DFT results

amorphous InGaZnO_x (In/Ga/Zn molar ratio 4/1/1), In atom (neighbours O at 2.04, 2.09, 2.12, 2.16 and 2.37 Å; nearest metal In at 2.98 Å; 2.83 Å from the defect) at an O vacancy holding one H (charge 0; as H on metal; the missing O was bonded to 3 In; nearest metals In at 1.9 Å, In at 2.3 Å, In at 2.8 Å, In at 3.1 Å and Ga at 3.1 Å); LAK on r²SCAN geometries (remark: not checked against measurements; a learned potential made the glass; the structure isn't a minimum in HSE06; the isotropic part lacks core polarization; this form is never the stable one in HSE06); isotropic ¹¹⁵In hyperfine coupling: 107 MHz; principal ¹¹⁵In hyperfine value (smallest in size): 102 MHz; principal ¹¹⁵In hyperfine value (middle in size): 104 MHz; principal ¹¹⁵In hyperfine value (largest in size): 116 MHz
a free-standing (100) film of 6 cation layers cut from polar orthorhombic (Pca21) Hf0.5Zr0.5O2, polar axis c, Hf and Zr in alternate planes, 1×2 cell, bare, doped with 2 Nd for Hf and 1 O vacancy per 51 Å² cell, dopants in the second cation layer at the face with the lower vacuum level before doping; r²SCAN+rVV10 (remark: not checked against measurements; the doped film is only metastable); mean change on doping in the bond vectors of cation layer 1 (counted from the face with the higher vacuum level before doping): 0.01 Å; mean change on doping in the bond vectors of cation layer 2 (counted from the face with the higher vacuum level before doping): 0.02 Å; mean change on doping in the bond vectors of cation layer 3 (counted from the face with the higher vacuum level before doping): 0.04 Å; mean change on doping in the bond vectors of cation layer 4 (counted from the face with the higher vacuum level before doping): 0.13 Å; mean change on doping in the bond vectors of cation layer 5 (counted from the face with the higher vacuum level before doping): 0.48 Å; mean change on doping in the bond vectors of cation layer 6 (counted from the face with the higher vacuum level before doping): 0.57 Å
5-atom Co cluster on bare CoSi2(111), ending in a Si-Co-Si trilayer, most stable cluster geometry obtained, surface reaction not included; r²SCAN+rVV10 (remark: this method missed its lab check; the flat form isn't level; the reference is hcp Co, though this method puts fcc lower); energy per atom relative to the bulk metal: 0.13 eV
β-Ga2O3 (space group C2/m), V(Ga)–Zr(Ga) center, occupying the Ga(4 O, mean 1.84 Å) and Ga(6 O, mean 2.00 Å) sites, net magnetization 1 μB in charge state -1 and 0 μB in charge state -2, metastable configuration in charge states -1 and -2; DD-r²SCAN (remark: one charge is never the lowest (negative U); such values missed their lab check); vertical emission energy if radiative (electron capture at charge -1): 1.23 eV; vertical photoionization energy (electron release from charge -2): 3.94 eV